| crystal | symmetry | system | functional | remark | result | experimental value |
|---|---|---|---|---|---|---|
| In7GaAsSb7 | P1 | - | PBEsol | - | cell length a 4.535 Å; cell length b 7.873 Å; lattice constant c 15.01 Å | - |
| filled skutterudite Fe4LaP12 | - | neutral V_P defect, 34-atom supercell, referenced to the pure elements | MACE-MPA-0 (machine-learned potential) | - | ΔEf 2.86 eV | - |
| cadmium zinc oxide (CdZnO2) | No. 160 | Sn_Cd defect, Sn doping level: 25% | PBEsol | - | computed maximum gap around the Fermi energy 0.429 eV; computed energy separation between the highest filled and lowest empty states 0.429 eV | - |
| indium gallium nitride (InGa3N4) | No. 156 | neutral H_i defect, 32-atom supercell, referenced to the pure elements | SevenNet-0 (machine-learned potential) | - | ΔEf 0.78 eV | - |
| strontium iridium oxide (Sr2Ir3O8) | No. 166 | - | PBE | doubtful: the average over energy may be far from the value at the Fermi level itself, and can even change the other way | DOS within ~0.4 eV of EF 0.457 states/eV per atom | - |
| intermetallic MgAl3 | No. 65 | neutral V_Al defect (next to 8 Al and 4 Mg), 32-atom supercell, Mg-rich conditions | r2SCAN | doubtful: it includes the strain energy of another functional's geometry | ΔEf 1.09 eV | - |
| tetragonal GaAgS2 | - | - | HSE06@PBE | - | computed band gap 1.93 eV | band gap = 2.73 eV (direct) |
| potassium tantalum niobium oxide (K2TaNbO6) | No. 160 | Zr_Nb defect, substituted fraction x = 1/4 | PBE | - | substitutional energy 0.24 eV | - |
| Nb4CN2 | I-4m2 | - | PBEsol | - | cell volume per atom 11.9 Å3/atom | - |
| MgBe4Au3 | R3 | neutral Au vacancy, 32-atom cell | PBE | - | DOS within ~0.4 eV of EF 0.227 states/eV per atom | - |
| tantalum platinum sulfide (TaPt3S8) | - | sheet | PBE | doubtful | DOS within ~0.4 eV of EF 0.274 states/eV per atom | - |
| Li4BrCl3 | No. 221 | - | PET-MAD-S 1.6 (machine-learned potential) | - | cell volume per atom 17.7 Å3/atom | - |
| iridium platinum silicide (IrPt3Si4) | No. 6 | Co_Ir defect, substituted fraction x = 1/4 | r2SCAN | doubtful: it includes the strain energy of another functional's geometry | substitutional energy 0.72 eV | - |
| Nb3WC4 | Pm-3m | - | PBEsol | doubtful | DOS within ~0.4 eV of EF 0.380 states/eV per atom; energy of mixing ΔE_mix (reference states: NbC and WC, both in space group Fm-3m) -3.594 meV/atom | - |
| intermetallic CaAg(010) | No. 63 | slab thickness = 5.7 Å | PBE | - | work function φ 2.62 eV | - |
| B2AlAsSb2 | No. 156 | Ge_As defect, substituted fraction x = 1/4 | PBEsol | - | cell length a 3.769 Å; lattice constant c 9.513 Å; mean dopant–nearest-neighbour distance 2.051 Å; volumetric strain based on volume per atom -0.170 % | - |
| tungsten molybdenum silicide (W2MoSi6) | No. 21 | (001) facet, slab thickness = 13.3 Å | r2SCAN | doubtful: it includes the strain energy of another functional's geometry | surface energy per unit area 2.12 J/m^2 | - |
| B2 AlCo | - | neutral V_Al defect, 32-atom supercell, Al-rich conditions | PBE | doubtful: it includes the strain energy of another functional's geometry | ΔEf 2.89 eV | - |
| Ge-I(110) | - | 14.3 Å film with H-terminated surfaces | PBE | - | surface energy referenced to the bulk and molecular H2 0.333 J/m^2 | - |
| hafnium titanium zirconium oxide (HfTiZr2O8) | No. 21 | - | PBE | - | computed maximum gap around the Fermi energy 2.980 eV; computed energy separation between the highest filled and lowest empty states 2.980 eV | - |
| strontium hafnium zirconium oxide (Sr2HfZrO6) | No. 160 | - | SevenNet-0 (machine-learned potential) | - | E_form -3.31 eV atom⁻¹ | - |
| zinc vanadium fluoride (ZnVF5) | No. 15 | - | r2SCAN | doubtful | computed band gap 0.99 eV | - |
| titanium tin selenide (TiSnSe4) | No. 31 | - | rVV10 | - | E_form -0.64 eV atom⁻¹ | - |
| beta-Li2SO4(100) | No. 14 | slab thickness = 8.1 Å | PBEsol | - | conduction band minimum below the vacuum level 1.27 eV | - |